First-principles data

KNbS₃ (space group R3̄) by r2SCAN+D3(BJ) => volume 24.8 Å³/atom